{"compound": "cadmium monosulfide", "space_group": "P4₂/mnm", "method": "HSE06 hybrid DFT", "computed energy band gap [eV]": 2.32, "experiment": "CdS (hexagonal (greenockite)): band gap 2.42 eV (direct)"}
{"compound": "RuSnSe (010)", "space_group": "P2₁/c", "system": "thickness t = 9.4 Å", "method": "HSE06 hybrid DFT", "computed energy band gap [eV]": 0.00}
{"compound": "V₂IrC (112̄0)", "space_group": "R3m", "system": "thickness t = 5.6 Å", "method": "HSE06 hybrid DFT", "computed energy band gap [eV]": 0.00}
{"compound": "La₅NiTe₂ (010)", "space_group": "Pbam", "system": "thickness t = 12.5 Å", "method": "HSE06 hybrid DFT", "computed energy band gap [eV]": 0.00}
{"compound": "LaCrS3", "space_group": "Pnma", "system": "(010) surface, 7.5 Å film", "method": "r2SCAN meta-GGA", "computed energy band gap [eV]": 0.36}
{"compound": "Cs₂InBiI₆", "space_group": "R3̄", "method": "HSE06 hybrid DFT", "computed energy band gap [eV]": 1.33}
{"compound": "HfTiSnS₆", "space_group": "Cm", "method": "HISS", "computed energy band gap [eV]": 1.66}
{"compound": "V2CS2", "space_group": "P-3m1", "system": "sheet, 3 layers", "method": "PBEsol+DMFT", "computed energy band gap [eV]": 0.00}